Compound & Space group & Case & Functional & Surface energy [J/m²] \\
\hline
AlNOZn & I2₁2₁2₁, No. 24 & (101)-oriented surface & r2SCAN meta-GGA & 2.13 \\
monoclinic NaS₂Sb & - & (111)-oriented surface & r2SCAN meta-GGA & 0.26 \\
CaLuHf2N4 & R-3m & (01-15) surface & r2SCAN meta-GGA & 1.72 \\
Ga₃LiRh₂ & P3̄m1, No. 164 & (0001)-oriented surface & DFT (PBEsol) & 1.02 \\